| Crystal | Space group | System | Theory | Remark | Result |
|---|---|---|---|---|---|
| tetragonal Na2Cd2AsP | No. 115 | - | PET-MAD-S 1.6 (machine-learned potential) | - | cell volume per atom 22.3 Å³/atom |
| rhombohedral Y8NSe3S3 | No. 166 | neutral Se vacancy (VSe), 30-atom supercell | r²SCAN | - | average outward displacement of the defect's nearest neighbors -0.079 Å; max. displacement of host atoms 0.105 Å |
| NiAu | - | (001) film, thickness ≈ 14 Å, Ag substituted for the outermost Au | DFT-LDA | - | net spin moment 0.20 Bohr magnetons per atom |
| tetragonal RhCo | No. 123 | (110) surface plane, thickness t = 9.2 Å | WC | - | net spin moment 1.28 Bohr magnetons per atom |
| tetragonal CoNi3Cu4 | No. 99 | Mg substitutional on Cu (MgCu) (site 2 of 3), 1/16 substitution | r²SCAN+rVV10 | doubtful: it includes the strain energy of another functional's geometry | substitution energy E_sub 0.02 eV |
| monoclinic BiSb3S3Te3 | No. 6 | sheet, 1 layer thick | r²SCAN+D3(BJ) | doubtful | E_vac − E_CBM 4.37 eV |
| tetragonal In3Ga2P5 | No. 119 | - | r²SCAN | - | cell volume per atom 23.4 Å³/atom |
| Hf4Ni4Al2SbAs | I-4 | - | HSE | - | Debye temperature from elastic constants 384.4 K |
| Mn2FeCo | - | (11-20) film, thickness ≈ 7 Å, Ti substituted for the outermost Mn | r²SCAN | doubtful | N(E) within ~0.2 eV of EF 1.002 states/eV per atom; degree of spin polarisation around EF -21.32 %; maximum spin magnetic moment on a single atom 3.432 μ_B |
| orthorhombic Ga2AlP2Sb | No. 44 | (010) surface plane, thickness t = 12.0 Å | GGA-PBEsol | - | ionization potential (IP) 4.65 eV |
| hexagonal Ti4GeC2Bi | No. 187 | (11-20) surface plane, thickness t = 6.3 Å | r²SCAN+SOC | - | electron work function 3.57 eV |
| cubic Rh6SnSb | No. 225 | neutral Sn vacancy (VSn), 32-atom supercell | PBEsol+DMFT | - | largest long-lived d-shell local moment in the paramagnetic state 0.111 μ_B; maximum instantaneous local moment of a d shell 1.254 μ_B |
| PbPo | Fm-3m | (110) surface, 7.0 Å film | r²SCAN+rVV10 | - | electron work function 4.45 eV |
| cubic Ti4As3 | No. 220 | neutral Ti on the As site (TiAs), 28-atom supercell | r²SCAN | - | N(E) within ~0.4 eV of EF 0.761 states/eV per atom |
| BaSr2CrF8 | P-1 | neutral Cu interstitial, 36-atom cell | GGA-PBEsol | - | net μ_spin per cell 11 μ_B; maximum spin magnetic moment on a single atom 3.152 μ_B |
| trigonal Pt2AuSn6 | No. 162 | (10-10) surface plane, thickness t = 11.5 Å | GGA-PBEsol | - | electron work function 4.36 eV |